DFT results

At the DFT (r2SCAN) level, Sn incorporated on the Al sublattice (next to 12 Al) in Cu<sub>2</sub>Al<sub>5</sub> (No. 166) (1/35 substitution) shows a ΔE<sub>sub</sub> of 1.20 eV.
At the DFT (r2SCAN) level, a neutral vacant Ca site in Ca<sub>2</sub>LaGa<sub>6</sub> (No. 162) (54-site supercell) (remark: doubtful) shows a density of states within about 0.4 eV of the Fermi energy of 0.436 states/eV per atom.
At the hybrid DFT (HSE06) level, the (010) surface of Sn6SSe5 (C2/m) (12.6 Å film) shows a calculated E<sub>g</sub>^dir of 1.162 eV.
According to DFT (r2SCAN), vanadium incorporated on the Zn sublattice in rock-salt ZnO (12.5% V substitution) has a total spin magnetic moment of the cell of 2.963 μ_B and a maximum local spin moment of 2.377 μ_B.
According to PET-OMat-S (machine-learned potential), Y<sub>2</sub>IrNi (No. 38) has a formation energy per atom of -0.66 eV/atom.
At the r²SCAN+SOC level, La<sub>2</sub>TiRh<sub>4</sub>Si<sub>3</sub> (No. 21) shows a density of states within about 0.4 eV of the Fermi energy of 0.645 states/eV per atom.
At the PET-OMat-S (machine-learned potential) level, ordered Ta<sub>0.75</sub>Nb<sub>0.25</sub>PtSi (No. 6) shows a VRH shear modulus G of 85.24 GPa, an E<sub>VRH</sub> of 226.2 GPa, a highest Gamma-point phonon wavenumber of the calculated cell of 422.7 1/cm, an E<sub>mix</sub> (ref. NbPtSi and TaPtSi, both Pnma) of -1.837 meV/atom, a Poisson's ratio (Voigt–Reuss–Hill average) of 0.327 and a longitudinal wave velocity of the polycrystalline aggregate of 4.899 km/s.
According to DFT (r2SCAN), Ta<sub>2</sub>W<sub>2</sub>Mo (No. 166) has a density of states within about 0.2 eV of the Fermi energy of 0.515 states/eV per atom.
According to DFT-PBEsol, neutral antisite Na on the Br sublattice in ordered NaBr<sub>0.25</sub>I<sub>0.75</sub> (No. 221) (relative to the pure elements, supercell of 32 atoms) has a formation energy of 4.31 eV.
According to DFT-PBEsol, a neutral Al vacancy (site 8 of 8) in TiMo2Al8 (Cm) (33-atom cell) has a density of states within about 0.4 eV of the Fermi energy of 0.443 states/eV per atom.
According to DFT-PBEsol, Al<sub>2</sub>Ga<sub>2</sub>NPAs<sub>2</sub> (No. 5) has a volume per atom of 18.5 Å³/atom.
At the PET-OMat-S (machine-learned potential) level, ordered RhZn<sub>2</sub>Ge<sub>0.5</sub>Si<sub>0.5</sub> (No. 187) (remark: without LO-TO splitting) shows a highest-frequency Γ mode without LO–TO splitting of 330 1/cm.
According to DFT-PBEsol, Pd<sub>2</sub>Au<sub>4</sub>InSn<sub>7</sub> (No. 1) has a crystal density of 10.26 g/cc, an average distance from each atom to its closest neighbor of 2.715 Å, a lattice constant a of 6.793 Å, a lattice parameter b of 6.911 Å, a c-axis length of 7.998 Å and an average distance d<sub>avg</sub> from Sn to the 5 nearest atoms of 2.788 Å.
According to MS0, vanadium incorporated on the Mo sublattice (next to 6 Se) in NbMo<sub>3</sub>Se<sub>4</sub>Te<sub>4</sub> (No. 156) (1/9 substitution) (remark: doubtful: it includes the strain energy of another functional's geometry) has a ΔE<sub>sub</sub> of -0.04 eV.
At the DFT (LDA) level, Si incorporated on the Ti sublattice in C15 TiCr<sub>2</sub> (1/8 substitution) shows a density of states within about 0.4 eV of the Fermi energy of 0.727 states/eV per atom.
According to hybrid DFT (HSE06), a (010) film of Ir2MnTe6 (about 8 Å thick (on the ordered crystal's own axes), with Rh for the outermost Ir) has a calculated energy band gap of 0.00 eV.